First-principles data

crystal  space group  system  functional  remark  E_form [eV]
WMo3S6Se2  Imm2  neutral hydrogen interstitial (H(i)), 24-atom supercell, referenced to the pure elements  SevenNet-l3i5+D3(BJ) (machine-learned potential)  -  1.8
MgC5P2H16O9Cl2  P-1  neutral carbon monovacancy (V(C)) (site 4 of 5), 70-atom supercell, referenced to the pure elements  rVV10  -  -0.3
SrCaZnPAs  Cmc21  neutral phosphorus monovacancy (V(P)), 30-atom supercell, referenced to the pure elements  BEEF-vdW  doubtful: it includes the strain energy of another functional's geometry  3.2
Sn2Sb2Te5  P-3m1  neutral tellurium monovacancy (V(Te)) (next to 3 Sb), 36-atom supercell, referenced to the pure elements  DFT (LDA)  doubtful: it includes the strain energy of another functional's geometry  1.9
strontium calcium molybdenum nitride Sr2CaMoN4  Pmn21  neutral calcium-on-strontium antisite defect (Ca(Sr)), 32-atom supercell, referenced to the pure elements  DFT-HSE06  -  -0.3
Al6PAs5  P-4m2  neutral aluminum monovacancy (V(Al)) (site 2 of 3), 48-atom supercell, referenced to the pure elements  PET-MAD-S 1.6 (machine-learned potential)  doubtful: the cell, or its vacuum, may be too small for this result  3.8
SnSi5C4Ge2  Pm  neutral silicon monovacancy (V(Si)) (site 2 of 5), 24-atom supercell, referenced to the pure elements  DFT-PBEsol  -  0.2
Zr2Ti3NbN6  Pmm2  neutral Ti vacancy (site 1 of 3), 48-atom cell, from the pure elements  SevenNet-l3i5 (machine-learned potential)  -  2.6
cesium copper zirconium selenide CsCuZrSe3  Cmcm  neutral zirconium-on-copper antisite defect (Zr(Cu)), 36-atom supercell, referenced to the pure elements  DFT-HSE06  doubtful: it includes the strain energy of another functional's geometry  0.1
AlSCl  -  neutral S vacancy in a sheet, 36-atom cell, from the pure elements  DFT (LDA)  doubtful: it includes the strain energy of another functional's geometry  4.3
intermetallic Mo3Pt2Cu3  P-4m2  neutral copper monovacancy (V(Cu)) (next to 4 Cu, 4 Mo and 4 Pt), 32-atom supercell, referenced to the pure elements  DFT-r2SCAN  -  1.3
CuGeAsSe  R3m  neutral Cu-on-As antisite, 28-atom cell, from the pure elements  DFT (LDA)  doubtful: it includes the strain energy of another functional's geometry  1.1
lanthanum zirconium nitride LaZrN2  R-3m  neutral native nitrogen interstitial (N(i)), 28-atom supercell, referenced to the pure elements  DFT-HSE06  doubtful: it includes the strain energy of another functional's geometry  2.1
cesium scandium silver fluoride Cs2ScAgF6  Fm-3m  neutral silver-on-scandium antisite defect (Ag(Sc)), 40-atom supercell, referenced to the pure elements  MS0  doubtful: it includes the strain energy of another functional's geometry  10.9
Zn8SSe7  P3m1  neutral selenium monovacancy (V(Se)) (site 1 of 7), 48-atom supercell, referenced to the pure elements  DFT-PBEsol  -  3.6
Zr2MnIr2NiAl2  P-4m2  neutral aluminum-on-manganese antisite defect (Al(Mn)), 32-atom supercell, referenced to the pure elements  DFT-r2SCAN  doubtful: a missing or small moment may come from starting with too little spin, or none  -0.4
gallium aluminum arsenide Ga3Al5As8  Pm  neutral arsenic-on-gallium antisite defect (As(Ga)) (site 2 of 3), 64-atom supercell, referenced to the pure elements  DFT-r2SCAN  -  2.4
WTi3Mo2C6  C2/m  neutral C vacancy (next to 1 Mo, 3 Ti and 2 W), 36-atom cell, from the pure elements  DFT-PBEsol  -  0.0
K3Ag3Sb2  R-3m  neutral Sb vacancy, 32-atom cell, from the pure elements  r²SCAN+rVV10  -  2.8
intermetallic YPt2Cu2  I4/mmm  neutral native copper interstitial (Cu(i)), 25-atom supercell, referenced to the pure elements  DFT-HSE06  doubtful: it includes the strain energy of another functional's geometry  0.7
Sc6As5Se  C2/m  neutral Se-on-As antisite (site 3 of 3), 36-atom cell, from the pure elements  DFT-PBEsol  -  -0.7
intermetallic Ca3Ni2Ga3  P-1  neutral calcium monovacancy (V(Ca)) (14-fold site), 32-atom supercell, referenced to the pure elements  DFT-HSE06  doubtful: it includes the strain energy of another functional's geometry  2.2
intermetallic Sr2PdGa3  P-6m2  neutral native palladium interstitial (Pd(i)), 24-atom supercell, referenced to the pure elements  DFT-PBEsol  -  0.3
SnZnSeTe  Cm  neutral selenium monovacancy (V(Se)), 36-atom supercell, referenced to the pure elements  PET-OMat-S (machine-learned potential)  doubtful: it includes the strain energy of another functional's geometry  1.6
Ba2MgAl7  P-4m2  neutral Al vacancy (site 3 of 5), 30-atom cell, from the pure elements  MACE-MPA-0 (machine-learned potential)  -  1.1
Li2SrSnSe4  I-42m  neutral Sr-on-Li antisite, 32-atom cell, from the pure elements  DFT-r2SCAN  -  0.0
Pb4SeTe3  Pmmm  neutral lead monovacancy (V(Pb)) (site 3 of 3), 32-atom supercell, referenced to the pure elements  MACE-MPA-0 (machine-learned potential)  -  1.6
rubidium calcium chloride RbCaCl3  R3c  neutral rubidium monovacancy (V(Rb)), 30-atom supercell, referenced to the pure elements  PBEsol+D3  doubtful: it includes the strain energy of another functional's geometry  6.2
InGa7P2As6  Cmm2  neutral native gallium interstitial (Ga(i)), 32-atom supercell, referenced to the pure elements  DFT-PBEsol  -  2.7
Sn3Ge3Se5Te  P1  neutral Te-on-Sn antisite (next to 5 Se and 1 Te), 36-atom cell, from the pure elements  DFT-r2SCAN  doubtful  1.5
Hf3ZrNb2N6  P-6m2  neutral Hf vacancy (site 2 of 2), 48-atom cell, from the pure elements  DFT-r2SCAN  -  3.3
magnesium beryllium zinc oxide MgBeZn2O4  I-42m  neutral zinc monovacancy (V(Zn)), 40-atom supercell, referenced to the pure elements  rMS-RPBEl  doubtful: it includes the strain energy of another functional's geometry  5.1